DFT results

Al7AsInN5P2 (Pm); r2SCAN; frequency of the highest optical mode at Γ in the computed cell 725.3 1/cm; ΔE_mix vs. Pm InAl7N5P3 and Pm InAl7N5As3 -4.113 meV atom⁻¹
YLuGe2O7 (C2); MACE-MPA-0 (machine-learned potential) (remark: doubtful: the cells may differ in a second way, such as a distortion that only some of them made, so their differences needn't come from the stated change); frequency of the highest optical mode at Γ in the computed cell 851.3 1/cm